Computed values

| crystal | space group | system | functional | ΔEf(q = 0) with the Fermi energy at the VBM [eV] | ΔEf(q = -1) with the Fermi energy at the VBM [eV] | ΔEf(q = -2) with the Fermi energy at the VBM [eV] |
|---|---|---|---|---|---|---|
| CaZn2Sb2 | P-3m1 | Zn vacancy, in the growth that favours it most | r2SCAN+rVV10 with HSE06 band edges | 0.61 | 0.62 | 0.66 |